* Si(100)-(2×1) surface with all dimers doubly occupied by F (one per dimer atom), one impact of a neutral 25 eV Kr atom, incident along the normal, on a line that passes 1.31 Å from Si 2.5 Å below the top and 0.63 Å from Si 3.9 Å below the top, slab at 0 K: r2SCAN (remark: not checked against measurements; one trajectory, not a mean) permanent energy change from the Kr impact (relaxed slab with the Kr and any ejected species at rest, vs. untouched slab and free projectile) 6.63 eV